| compound | symmetry | case | theory | remark | result | experiment |
|---|---|---|---|---|---|---|
| TiCdBr5Cl | - | 2D sheet | HSE03 | - | conduction band minimum below the vacuum level 5.25 eV | - |
| monoclinic ordered Ge0.8125Si0.1875 | #8 | neutral interstitial lithium (Li_i), Ge-rich case, periodic cell with 32 atoms | LDA | doubtful: it includes the strain energy of another functional's geometry | formation energy -0.31 eV | - |
| orthorhombic ordered InP0.8As0.2 | #44 | - | PBEsol | - | theoretical electronic band gap 0.23 eV | - |
| VOCl | - | neutral vanadium vacancy (Vac_V) in a sheet, cell size N_atoms = 24 | LDA | - | DOS within ~0.4 eV of EF 0.699 states/eV per atom; spin polarisation near the Fermi level 93.18 %; total spin moment per cell 10.97 μB; maximum local spin moment 1.566 μB | - |
| AlAs | - | (110) slab, 10.0-Å-thick slab | PBE | - | theoretical electronic band gap 0.76 eV | bulk AlAs (F-43m): band gap 2.16 eV (approximate) |
| Sn4S5Se3 | R3m | - | r2SCAN | - | unit cell dimension a 7.493 Å; unit-cell edge length c 18.53 Å | - |
| fct PtCo | - | (110) slab, 11.4-Å-thick slab | PBE | - | average nearest-neighbour interatomic distance 2.598 Å; film thickness (nucleus to nucleus) 9.495 Å; shortest interatomic distance 2.559 Å | - |
| YGaAlN3 | P21 | (100) surface, 10.2 Å film | PBE | - | γ_surf 1.57 J/m^2 | - |
| orthorhombic Ge5C3 | #25 | phosphorus substituting for carbon (PC) (site 2 of 2), 16.7% P-doped | PBEsol | - | unit cell dimension a 3.516 Å; lattice parameter b 7.063 Å; unit-cell edge length c 4.943 Å; avg. dopant–NN distance (4 neighbors) 2.308 Å; relative variation of the volume per atom 8.246 % | - |
| galena (PbS) | Fm-3m | (001) surface, 15.0 Å film | PBE | - | IP 4.40 eV | PbS (Fm-3m): ionisation energy 5 eV (photoemission threshold) |
| orthorhombic Ti2PbCaO6 | #25 | - | PBEsol | - | E_f -2.83 eV atom⁻¹ | - |
| alpha-quartz GeO2 | #154 | (0001) slab, 7.6-Å-thick slab | PBEsol | - | γ_surf 0.84 J/m^2 | - |
| rhombohedral Cr7W6 | #166 | (10-11) slab, 12.4-Å-thick slab | r2SCAN | doubtful: it includes the strain energy of another functional's geometry | γ_surf 3.60 J/m^2 | - |
| orthorhombic ordered NbAs0.5P0.5 | #44 | (010) slab, 3.4-Å-thick slab | PBE | - | IP 4.86 eV | - |
| wurtzite BP | - | (10-10) slab, 8.3-Å-thick slab | HSEsol | - | conduction band minimum below the vacuum level 4.19 eV | - |
| AgGaSeTe | Cm | - | r²SCAN+rVV10 | - | DOS within ~0.2 eV of EF 0.378 states/eV per atom; average Fermi velocity 7.139 10⁵ m/s | - |